{"compound": "the gas-phase dissociation RuEt → Ru + C2H5", "method": "PBE0-D3(BJ)//ωB97X-D3(BJ)", "remark": "not checked against measurements; a species has a lower, rearranged form; an atom's spin-orbit lowering may be too small", "BDE at 0 K [eV]": 2.05}
{"compound": "the gas-phase dissociative ionization e⁻ + CuH2 → CuH⁺ + H + 2 e⁻", "method": "B2GP-PLYP-D3(BJ)//ωB97X-D3(BJ)", "remark": "not checked against measurements", "0 K thermochemical limit for the reaction [eV]": 10.59}
{"compound": "alpha-Al2O3", "space_group": "R-3c", "system": "F on O's site next to interstitial H, charge 0, C1 symmetry", "method": "DFT (r2SCAN)", "average H–Al bond length (2 bonds of the defect H, 80-site supercell, single k-point) [Å]": 1.765, "shortest defect bond length d_F-Al from a single-k-point calculation in the 80-site supercell [Å]": 1.766, "total magnetic moment (spin contribution) [Bohr magnetons]": 0}
{"compound": "EtNH2 adsorbed on bare Si(100), with buckled dimers (p(2×2))", "system": "coverage 0.85 per nm², intact", "method": "r2SCAN+rVV10", "sum of the net atomic Bader charges over the adsorbate [e]": -0.01, "E_vac(after adsorption) − E_vac(before adsorption) [eV]": -1.01}
{"compound": "bare monoclinic HfO2(-111)", "system": "C atom (bonded to 2 C and N) of intact adsorbed aniline, coverage 0.76 per nm²", "method": "HSE06 ΔSCF on r2SCAN+rVV10 geometries", "remark": "its lab check passed, but had no case like this", "C 1s core-level binding energy (CLBE, from the surface's pre-adsorption vacuum level, aligned to one measured peak) [eV]": 291.37}
{"compound": "AlN", "space_group": "#186", "system": "ordered alloy formed by replacing 1 out of every 8 N atoms with As, wurtzite structure, neutral Al8N7As cell of symmetry P3m1, in tension along [0001], other stresses relaxed", "method": "DFT (r2SCAN)", "lateral strain ε_lat parallel to [2-1-10] at 11.2% axial extension [%]": -1.5, "lateral strain ε_lat parallel to [2-1-10] at 11.9% axial extension [%]": -1.5}
{"compound": "gas-phase reaction ZrCl4 → ZrCl3 + Cl", "method": "a collision-limit estimate on CCSD(T)//PBE0-D3(BJ)", "remark": "not checked against measurements", "common logarithm of an upper bound on the high-pressure-limit rate constant in s⁻¹ at 200 °C": -34.5, "common logarithm of an upper bound on the high-pressure-limit rate constant in s⁻¹ at 300 °C": -25.5, "common logarithm of an upper bound on the high-pressure-limit rate constant in s⁻¹ at 400 °C": -19.1}
{"compound": "adlayer of CoCp on Co/Si-terminated CoSi(100)", "system": "1.17 nm² cell", "method": "rev-vdW-DF2", "remark": "not checked against measurements", "mean formation energy per adsorbate at 0.9 per nm², against Co(s), CH4(g) and H2(g) [eV]": 4.28, "mean formation energy per adsorbate at 1.7 per nm², against Co(s), CH4(g) and H2(g) [eV]": 4.29, "mean formation energy per adsorbate at 2.6 per nm², against Co(s), CH4(g) and H2(g) [eV]": 4.47, "mean formation energy per adsorbate at 3.4 per nm², against Co(s), CH4(g) and H2(g) [eV]": 4.58, "mean formation energy per adsorbate at 4.3 per nm², against Co(s), CH4(g) and H2(g) [eV]": 5.17}
{"compound": "ZB GaAs", "system": "(V_Ga + V_As) complex, in its lowest form at each charge", "method": "DFT (r2SCAN)", "lowest eigenvalue of the elastic dipole tensor in charge state 0 (positive for lattice expansion) [eV]": -2.7, "intermediate eigenvalue of the elastic dipole tensor in charge state 0 (positive for lattice expansion) [eV]": 1.5, "largest eigenvalue of the defect force-dipole tensor at charge 0 (positive when the defect expands the lattice) [eV]": 1.5}
{"compound": "antipolar orthorhombic (Pbca) Hf0.5Zr0.5O2 doped with 12.5 cat.% Ga, charge-compensated by oxygen vacancies on 3.12% of the O sites", "system": "stress-free, one quasi-random Hf14Zr14Ga4O62 cell", "method": "r2SCAN+rVV10", "remark": "not checked against measurements", "total energy difference with respect to the polar Pca2_1 polymorph [meV per formula unit]": 15.2}
{"compound": "N on O's site in amorphous Ga-Zn oxide (Ga:Zn = 2:1)", "system": "at an O site originally bonded to Ga at 1.94 Å, Zn at 1.97 Å, Zn at 1.98 Å, Ga at 2.13 Å", "method": "HISS", "remark": "a learned potential made the glass; not checked against measurements, and a related check on crystals missed; a single hole may be bound too weakly; one site in one model", "effective electron–electron correlation energy U [eV]": -0.19}
{"compound": "wurtzite BeO", "space_group": "#186", "system": "B_Be, charge +1", "method": "DFT-PBEsol", "radial distance R of the 4 nearest O atoms from B [Å]": 1.51, "B–O stretching force constant for the 4 nearest O neighbors [eV/Å²]": 7.6}
{"compound": "bcc Mo", "system": "(V_Mo + W_Mo) complex, in the lowest form on its migration path", "method": "DFT-PBEsol", "remark": "a rival form or path lies close; this method missed its lab check", "P_min, lowest principal value of the elastic dipole tensor P_ij (P > 0 for expansion) [eV]": -9.4, "middle principal value of the elastic dipole tensor P_ij (positive = expands the crystal) [eV]": -9.4, "maximum eigenvalue of the elastic dipole tensor P_ij (positive = expansive) [eV]": -9.3}
{"compound": "clean (111) facet of Cu2O", "system": "ordered monolayer of the carboxylic acid C7H5F9O2 (R-COOH → RCOO* + H*, R = 1H,1H,2H,2H-perfluorohexyl, H* on a surface anion), 1.61 molecules per nm², 1 per cell", "method": "optB88-vdW on rev-vdW-DF2 geometries", "remark": "not checked against measurements; a non-stoichiometric surface may be more stable; includes a rearrangement of the surface", "reaction energy per molecule relative to the uncoated surface and gas-phase molecules (negative = favorable) [eV]": -2.45}
{"compound": "interstitial H segregated to the IrAl(110)/WC-structured TaN(0001) interface with Ta termination of the TaN", "system": "most stable site, one solute atom per 1.14 nm², matched at 9:16 surface cells, rotated by 5.9°, TaN strained by -0.4% and -4.2%", "method": "DFT (r2SCAN)", "remark": "an idealized interface, with no sites tried inside the TaN", "distance between the hydrogen solute and its closest tantalum neighbor [Å]": 1.86, "distance between the hydrogen solute and its closest aluminum neighbor [Å]": 1.95, "distance between the hydrogen solute and its closest iridium neighbor [Å]": 2.56, "q_Bader of the H solute [e]": -0.82, "V_Vor(H solute) [Å3]": 9.1}
{"compound": "the reaction NbF5(g) + 13/2 SiH2I2(g) → NbSi2(s) + 5/4 SiF4(g) + 13/4 SiI4(g) + 13/2 H2(g)", "method": "ωB97M-V with measured sublimation enthalpies and rev-vdW-DF2's formation energy of the solid", "remark": "this method missed its lab check", "change in enthalpy on reaction, ΔH, at 298 K [eV]": -4.66}
{"compound": "amorphous HfO2 sandwiched between Ti3AlC(001) electrodes", "system": "model's only Ti atom bonded to three Al and two C in the electrode in a stack", "method": "PBEsol on r2SCAN geometries", "remark": "atoms' shifts narrowly missed their lab check; one small model of the interface; the stack's own moments are left out", "Ti 2p binding-energy shift in the initial-state approximation with respect to the mean peak position in the electrode interior [eV]": -0.17}
{"compound": "non-crystalline In–Ga–Zn oxide with [In]:[Ga]:[Zn] = 10:1:1", "system": "In atom (bonded to 5 O; 2.93 Å from the defect) at interstitial H (charge -1; as a hydroxyl; nearest metals In at 2.4 Å, In at 2.5 Å, In at 2.6 Å, In at 2.7 Å and In at 2.9 Å)", "method": "LAK on r2SCAN geometries", "remark": "such values missed their lab check, which had only other elements; a learned potential made the glass; the structure isn't a minimum in HSE06; it may ionize in a larger cell; metals trap two of the electrons, and in HSE06 such forms are almost never as stable as charge +1; includes a lasting rearrangement of the glass", "C_Q (e²qQ/h) of ¹¹⁵In [MHz]": -201}
{"compound": "a Si dangling bond (backed by three C) near the interface of nitrided SiO2 on the polar faces of 4H-SiC", "system": "0.7 Å into the 4H-SiC from interface 1, the Si face, (0001), of 4H-SiC against nitrided SiO2, total charge 0, reaction: Si-H + H′2 → Si-H′ + HH′", "method": "HISS", "remark": "one path at one site in one model; the same calculation in HSE06 missed its lab check", "forward reaction barrier [eV]": 2.61, "reverse barrier [eV]": 2.61, "reaction energy ΔE_r (E_FS − E_IS) [eV]": 0.00}
{"compound": "reaction NH3* → NH2* + H* on Ru(0001) precovered with 1.3 dmbd per nm²", "system": "1.59 nm² cell, dmbd: 2,3-dimethylbutadiene", "method": "r2SCAN+rVV10//rev-vdW-DF2", "remark": "not checked against measurements", "energy of reaction with all species adsorbed separately [eV]": -0.26}
{"compound": "CuAl2", "space_group": "I4/mcm", "system": "B trapped at a vacancy of Al, B next to 4 Al and 4 Cu, including the vacancy's formation, B taken from α-rhombohedral B, removed Al referred to the pure element", "method": "r2SCAN+rVV10 on rescaled r2SCAN geometries", "remark": "not checked against measurements", "dissolution energy neglecting zero-point vibrations [eV]": 1.93}
{"compound": "non-crystalline In-Ga oxide of metal composition In:Ga = 1:1", "system": "O atom (bonded to 3 In and 1 Ga; 3.01 Å from the defect) at an O vacancy (charge 0; the missing O was bonded to 1 In and 3 Ga; nearest metals In at 1.5 Å, Ga at 1.6 Å, Ga at 2.7 Å, Ga at 2.7 Å and Ga at 3.1 Å)", "method": "DFT (r2SCAN)", "remark": "such values missed their lab check; a learned potential made the glass; includes a lasting rearrangement of the glass", "¹⁷O C_Q [MHz]": 4.23, "electric-field-gradient (EFG) asymmetry η": 0.03}
{"compound": "α-quartz SiO2", "system": "C_Si, charge +1, C1 symmetry, local vibrational mode: the 2nd highest of 2", "method": "RPBE at r2SCAN's lattice", "remark": "its lab check passed, but had no case like this", "harmonic wavenumber [cm^-1]": 1444}
{"compound": "H-terminated Si0.5Ge0.5(100)-(2×1) with one H per dimer atom", "system": "etch step (*Ge)2(*GeH)Si(OH) + H2O(g) → (*Ge)(*GeH)Si(OH)2 + *GeH (H2O breaking the Si-Ge back bond), at the Si that starts bonded to O at 1.66, Ge at 2.39, Ge at 2.39 and Ge at 2.46 Å, whose 2.39 Å bond breaks, 1.22 nm² cell", "method": "r2SCAN+rVV10", "remark": "one random arrangement of the alloy", "change in outward dipole moment per cell from the initial surface to the transition state [e Å]": 0.16, "transition-state Hirshfeld charge of the reacting germanium atom [e]": -0.10, "transition-state Hirshfeld charge of the reacting silicon atom [e]": 0.28, "transition-state Hirshfeld charge of the reacting oxygen atom [e]": -0.13, "transition-state Hirshfeld charge of the reacting hydrogen atom [e]": 0.10, "change in surface-normal dipole per cell with products adsorbed vs. the pre-reaction surface (outward positive) [e Å]": -0.02}